Calculated properties

r2SCAN+rVV10 run on Fm3̄m MgS(100) covered by P4/nmm HfSiS(001) finished: minimum distance across the interface d_min = 3.29 angstrom, interface dipole barrier = -0.0589 eV